Simulation summary

crystal & symmetry & case & functional & remark & result \\
\hline
Al2Mo3Nb3 & Immm & - & GGA-PBEsol & - & lowest optical phonon at the zone centre (negative if imaginary) 77.13 cm⁻¹ \\
C6H6N2O4Se & Cc & - & r2SCANh & - & calculated smallest direct gap 3.735 eV \\
Cd7Se6Te & R3m & - & Stillinger-Weber (force field) & - & volume 28.5 Å³/atom \\
Mg2SnTe4 & I-42m & - & HSE & - & calculated smallest direct gap 2.122 eV; shear modulus (Hill average) 10.36 GPa; Young's modulus (Hill average) 26.57 GPa; elastic constant C11 28.37 GPa; elastic constant C12 11.46 GPa; elastic constant C13 18.95 GPa \\
F6MgMnRb2 & Fm-3m & spins antiparallel between neighbouring (111) planes & TPSSh & - & calculated band gap 5.15 eV \\
S4Sc2Sr & I422 & - & r²SCAN & doubtful: the cell is unstable against strain in DFT & elastic constant C11 53.22 GPa; elastic constant C12 12.24 GPa; elastic constant C13 13.82 GPa; elastic constant C33 126.3 GPa; elastic constant C44 -2.19 GPa \\
Ca2Co2N3 & C2/m & at 5 GPa & GGA-PBEsol & - & longest distance from Co to its first shell of neighbours 1.918 Å; change in volume -3.573 % \\
Hf2S2Se4Ti & P3m1 & P = 0.5 GPa & DFT-LDA & - & calculated band gap 0.00 eV \\